DFT results

SnSi2 [P6/mmm]
functional: PBE
density of states within about 0.2 eV of the Fermi level: 0.548 states/eV per atom
mean Fermi velocity: 10.99 10⁵ m/s

LaNiSi [I41md]
functional: PBEsol
density of states within about 0.2 eV of the Fermi level: 0.773 states/eV per atom

monoclinic Cr3Se4 [C2/m]
functional: PBEsol
density of states within about 0.2 eV of the Fermi level: 0.344 states/eV per atom
spin polarisation near the Fermi level: 71.67 %
largest spin moment on one atom: 3.231 μB
measured: ordered moment = 4 μB (for Cr, 4.2 K, Cr I site)

B2 RuGa
functional: PBEsol
density of states within about 0.2 eV of the Fermi level: 0.873 states/eV per atom
mean Fermi velocity: 4.928 10⁵ m/s

Fe2CoNi [Pmmm], -0.5% uniaxial strain along [010]
functional: LDA
density of states within about 0.2 eV of the Fermi level: 1.612 states/eV per atom
mean Fermi velocity: 1.987 10⁵ m/s
spin polarisation near the Fermi level: 36.13 %
largest spin moment on one atom: 1.718 μB

ordered Ta0.5Nb0.5Ru [I4/mmm], pressure: 2.5 GPa
functional: PBE
density of states within about 0.2 eV of the Fermi level: 1.083 states/eV per atom
mean Fermi velocity: 4.114 10⁵ m/s

PtNiSi2 [Pmn21]
functional: WC
density of states within about 0.2 eV of the Fermi level: 0.271 states/eV per atom

AlCu [P-6m2], +1% uniaxial strain parallel to [1-100]
functional: r²SCAN
density of states within about 0.2 eV of the Fermi level: 0.224 states/eV per atom
mean Fermi velocity: 8.510 10⁵ m/s
energy relative to the unstrained cell: 0.478 meV/atom
uniaxial stress, positive in tension: 1.169 GPa

PbSrTa2O6 [P4/mmm], +0.75% biaxial strain in the (110) plane
functional: PBEsol
density of states within about 0.2 eV of the Fermi level: 0.364 states/eV per atom
energy relative to the unstrained cell: 1.200 meV/atom
mean in-plane stress, positive in tension: 1.881 GPa

TiOCl [Pmmn], -3% biaxial strain in the (001) plane
functional: rVV10
density of states within about 0.2 eV of the Fermi level: 0.611 states/eV per atom
mean in-plane stress, positive in tension: -5.050 GPa

TiS2 [P-3m1]
functional: LDA
density of states within about 0.2 eV of the Fermi level: 0.209 states/eV per atom
mean Fermi velocity: 3.526 10⁵ m/s
shear modulus (Hill average): 41.79 GPa
Young's modulus (Hill average): 100.6 GPa
elastic constant C11: 160.2 GPa
elastic constant C12: 32.96 GPa

MgBi [P-6m2]
functional: PBE
density of states within about 0.2 eV of the Fermi level: 0.522 states/eV per atom
mean Fermi velocity: 10.17 10⁵ m/s